First-principles data

According to RPA@r2SCAN, ZrCdIn$_{2}$ in No. 123 has a ΔH$_{f}$ of -0.30 eV/atom.

At the PBEsol level, Sn2PbSSeTe in I4mm shows a ΔH$_{f}$ of -0.40 eV/atom.

At the PBEsol level, Ba$_{2}$MgAl$_{2}$O$_{6}$ in No. 166 shows a ΔH$_{f}$ of -2.67 eV/atom.

At the PBEsol level, TaNbWMo in I4/mmm shows a ΔH$_{f}$ of -0.12 eV/atom.

According to r2SCAN+D3(BJ), CaMgZnWO6 in R3 has a ΔH$_{f}$ of -2.57 eV/atom.

According to r2SCAN, KGaSn in No. 194 has a ΔH$_{f}$ of -0.28 eV/atom.

According to LDA, Ga5P2As2Sb in Imm2 has a ΔH$_{f}$ of -0.28 eV/atom.

At the LDA level, Ba$_{4}$Tl$_{3}$InBi$_{3}$As in No. 8 (remark: doubtful: it includes the strain energy of another functional's geometry) shows a ΔH$_{f}$ of -0.65 eV/atom.

According to HSE06, PdCuNiSn2 in P3m1 has a ΔH$_{f}$ of -0.29 eV/atom.

At the MS0 level, Pt$_{3}$Li$_{2}$ in No. 164 shows a ΔH$_{f}$ of -0.51 eV/atom.

At the r2SCAN level, Sr$_{2}$IrAgC in No. 123 shows a ΔH$_{f}$ of -0.30 eV/atom.

At the PET-OMAD-S (machine-learned potential) level, InGa$_{5}$Al$_{2}$P$_{8}$ in No. 160 shows a ΔH$_{f}$ of -0.40 eV/atom.

At the r2SCAN+rVV10 level, Sn$_{3}$S$_{4}$Se$_{2}$ in No. 12 (remark: doubtful: it includes the strain energy of another functional's geometry) shows a ΔH$_{f}$ of -0.54 eV/atom.

According to LDA, CdSnPAs in No. 24 (remark: doubtful: it includes the strain energy of another functional's geometry) has a ΔH$_{f}$ of -0.07 eV/atom.

At the LDA level, Cs$_{4}$OI$_{2}$ in No. 139 (remark: doubtful: it includes the strain energy of another functional's geometry) shows a ΔH$_{f}$ of -1.61 eV/atom.

At the PBEsol level, Na2LiVS2Se2 in P2 shows a ΔH$_{f}$ of -0.94 eV/atom.